Simulation summary

crystal; system; method; remark; Σq_IAO(outer H2O) [e]
aqueous [AuCl2(H2O)2]⁺; square planar, singlet; ωB97M-V/SMD//B3LYP-D4 with 12 explicit outer waters; -; 0.50
[GeF(OH)4]− in water; trigonal bipyramidal, spin multiplicity 1; ωB97M-V/SMD//B3LYP-D4 with 12 explicit outer waters; -; -0.23
[Si(C3H3O4)(OH)3(H2O)] in aqueous solution; "trigonal bipyramidal, singlet, ligand bound by 1 carboxyl O, protonated at carboxyl O; ligand, in any protonation state: malonate"; ωB97M-V/SMD//B3LYP-D4 with 12 explicit outer waters; -; 0.19
aqueous [Ni(NO2)(H2O)4]⁺; "octahedral, triplet, ligand bound by 2 O; ligand, in any protonation state: nitrite"; ωB97M-V/SMD//B3LYP-D4 with 12 explicit outer waters; -; 0.38
aqueous [Co(NH3)(OH)(H2O)4]⁺ ion; octahedral, S = 3/2; ωB97M-V/SMD//B3LYP-D4 with 12 explicit outer waters; a structure keeps a stray imaginary mode; 0.15
[Pb(HPO4)(H2O)3] in aqueous solution; "pyramidal, with the ion at the apex, singlet, ligand bound by 1 phosphoryl O, protonated at phosphoryl O; ligand, in any protonation state: phosphate"; ωB97M-V/SMD//B3LYP-D4 with 12 explicit outer waters; -; -0.12
aqueous [Fe(C4H4O5)(H2O)4]⁺ ion; "octahedral, sextet, ligand bound by 1 alcohol O and 1 carboxyl O, protonated at carboxyl O; ligand, in any protonation state: L-malate"; ωB97M-V/SMD//B3LYP-D4 with 12 explicit outer waters; -; 0.46
aqueous [Fe(CH2N4)(OH)(H2O)4]²⁺; "octahedral, sextet, ligand bound by 1 ring N, protonated at ring N; ligand, in any protonation state: tetrazolate"; ωB97M-V/SMD//B3LYP-D4 with 12 explicit outer waters; -; 0.61